formula & symmetry & functional & elastic stiffness coefficient c44 [GPa] & Hill-averaged Poisson ratio & polycrystalline longitudinal sound velocity [km/s] & polycrystalline transverse sound velocity [km/s] & Debye temperature from elastic wave velocities [K] \\
\hline
trigonal HfWC & P3m1 & PET-MAD-S 1.6 (machine-learned potential) & 85.34 & 0.295 & 5.048 & 2.722 & 376.8 \\